crystal, space group, functional, net magnetic moment μ [μB/atom], experiment
Rb2PuSnTe4, P2/m, r2SCAN+rVV10, 0.58, -
tetragonal intermetallic TaNbFe, "I4mm, no. 107", r²SCAN, 0.27, -
Sc12FeAl3, Cmmm, r²SCAN, 0.12, -
Ruddlesden–Popper Na2Eu2Ti3O10, -, r²SCAN, 0.71, -
tetragonal intermetallic SrNi9Zn4, "I4/mcm, no. 140", r²SCAN, 0.14, -
monoclinic Ba3PaPu2O9 (barium protactinium plutonium oxide), "C2/m, no. 12", r²SCAN, 0.00, -
Y3FeAl3Si2, P-62m, r²SCAN, 0.00, -
NaBi2IrO6, P21/c, r²SCAN, 0.00, -
monoclinic Ba4ScU3O12 (barium scandium uranium oxide), "C2/m, no. 12", r2SCAN+U, 0.25, -
tetragonal Na3WH8 (sodium tungsten hydride), "I-42m, no. 121", r²SCAN, 0.00, -
tetragonal Cr2Mn2Fe2GeSi, "P-4m2, no. 115", r²SCAN, 0.67, -
orthorhombic CePd2Si (cerium palladium silicide), "Pnma, no. 62", r²SCAN, 0.00, saturation moment per atom = 0.275 μB (Fe3C type)